Computed values

With HSE06 on r²SCAN geometries, we obtain for a Ga atom (bonded to 5 O; 2.92 Å from the defect) at interstitial H (charge -1; as H on metal; nearest metals Zn at 1.7 Å, Ga at 1.9 Å, Zn at 2.6 Å, Ga at 2.9 Å and In at 3.0 Å) in amorphous multicomponent oxide with In, Ga and Zn cations in a mole ratio of 1:2:1 (remark: such values missed their lab check; a learned potential made the glass; usually not the lowest form at this charge; includes a lasting rearrangement of the glass) a quadrupole coupling C_Q of ⁷¹Ga of 15.8 MHz.
With ωB97M-V/C-PCM//B3LYP-D4, we obtain for Si–Si oxidation in SiH(SiH3)2–SiH3 (Si cluster model) by CH3COOOH(aq) (single-step oxidation in 1 M etchant, 3 extra water molecules treated explicitly) (remark: this method missed its lab check; the change with temperature is unreliable) a log10 of the Eyring rate per bond in s⁻¹ (80 °C, 1 mol/L of etchant) of -6.6.